DFT results

| Formula | Symmetry | Functional | Remark | Result |
|---|---|---|---|---|
| EuPt4Ag | F-43m | GGA-PBEsol | not the ground state; doubtful | electronic DOS in a window of about ±0.2 eV centered on the Fermi energy 1.928 states/eV per atom |
| La2BiTe | Fddd | r2SCAN+SOC | - | electronic DOS in a window of about ±0.4 eV centered on the Fermi energy 0.526 states/eV per atom |